| Compound | Symmetry | Case | Theory | Remark | Result |
|---|---|---|---|---|---|
| ZnGaInO$_4$ | P2/m, #10 | pair made of Li at the Zn position and Al at the Ga position, -1 charge state, Ga and Zn arranged in ordered rows | DFT-r2SCAN | - | QTAIM charge of a single O atom 2.8 Å away from the defect centre -1.32 e; QTAIM charge of a single Ga atom 2.8 Å away from the defect centre 1.93 e; net Bader charge of one oxygen atom located 3.3 Å from the center of the defect, for the lower-valued of 2 kinds of site there -1.40 e; q$_{Bader}$(O) for one atom 3.3 Å from the defect center (higher of 2 distinct values at this distance) -1.29 e; QTAIM charge of a single Zn atom 4.3 Å away from the defect centre 1.33 e; QTAIM charge of a single Ga atom 4.3 Å away from the defect centre 1.93 e |
| hydroxylated hexagonal-phase La$_2$O$_3$ (0001) (OH coverage = 10.0 nm⁻²) | - | reaction O-Hf(NEtMe)3* + H2O → O-Hf(NEtMe)2(OH)* + HNEtMe (co-reactant's ligand exchange; following O-H* + Hf(NEtMe)4 → O-Hf(NEtMe)3* + HNEtMe; the grafted Hf is bonded to one O and one OH of the surface), cell cross-section 1.20 nm² parallel to the surface | r²SCAN+rVV10 | - | r(Hf-O), bond formed, in the product geometry 2.08 Å |
| acac* + N$_2$H$_4$* → Hacac* + NH$_2$NH* on Ru(0001) | - | Hacac: acetylacetone (enol), acac: acetylacetonate | RPBE//rev-vdW-DF2 | not checked against measurements | reaction energy E$_{rxn}$, non-interacting separate adsorbates -0.13 eV |
| non-crystalline Ga$_2$O$_3$ | - | O atom (bonded to 3 Ga; 3.29 Å from the defect) at an O vacancy (charge +2; the missing O was bonded to 3 Ga; nearest metals Ga at 2.3 Å, Ga at 2.4 Å, Ga at 2.7 Å, Ga at 3.0 Å and Ga at 3.3 Å) | HSE06 on r²SCAN geometries | such values missed their lab check; a learned potential made the glass | C_Q(¹⁷O) 6.54 MHz |
| NH$_2$ adlayer on the Ru/Si-terminated RuSi(110) surface (CsCl structure) | - | 0.97 nm² of surface per periodic cell | RPBE//rev-vdW-DF2 | not checked against measurements | mean energy of formation per adsorbate from NH$_3$(g) and H$_2$(g) at 14.4 per nm² 0.92 eV |
| Al-doped Si (Fd-3m, 3.9×10²⁰ cm⁻³, 0.781 at.% substitutional Al) | - | neutral dopants in a periodic supercell, undoped r2SCAN lattice parameters, without SOC | TASK on r²SCAN geometries | the same calculation in HSE06 missed its lab check | optical hole mass with E$_F$ shifted rigidly in the undoped host bands to give the same hole count 0.313 m0; ħω_p (unscreened, undoped host in the RBA, equal hole density) 1.31 eV |
| [Ru(H$_2$O)$_6$]^3+ + C$_6$H$_5$N$_3$ <=> [Ru(C$_6$H$_5$N$_3$)(H$_2$O)$_5$]^3+ + H$_2$O (aqueous) | - | ligand, in any protonation state: benzotriazole | ωB97M-V/SMD//B3LYP-D4 with no outer waters | this method missed its lab check; the method's mean absolute error on like measurements is 8.1 log units | common logarithm of the equilibrium binding constant at 25 °C 6.7; Δ$_r$G⦵(25 °C) -38.4 kJ mol⁻¹ |
| Ge(100) (2×1) reconstructed surface with every dimer atom capped by one H | - | reaction Ge-H* + SiMe3(NMe2) → Ge-SiMe3* + HNMe2 (SiMe3(NMe2) = (dimethylamino)trimethylsilane), 1.28 nm² surface unit cell, gas-phase pressure of 10 Pa | transition-state theory on HSE06-D3(BJ)//r²SCAN+rVV10 | not checked against measurements | common logarithm of k$_{des}$ in s⁻¹ for the volatile product at 250 °C 13.0 |